Simulation summary

crystal, space group, method, lattice constant a [Å], lattice constant c [Å]
tantalum mononitride, "P63/mmc, hexagonal", DFT-PBE, 2.936, 11.73